compound, space group, theory, result
rhombohedral Sr2CuGa, R3m, linear response in PBEsol, λe-ph 0.39
triclinic Zr(SCN)2S, P1, r2SCAN, high-frequency dielectric constant ε∞ 5.48
tetragonal LuOI, P4/nmm, a fit to the RPA's screening (on r2SCAN's bands), range-separation parameter of the model dielectric function 1.32 Å⁻¹
Ta3TeSe5, P3m1, "r2SCAN+rVV10, from the Fermi surface", average plasma frequency 4.18 eV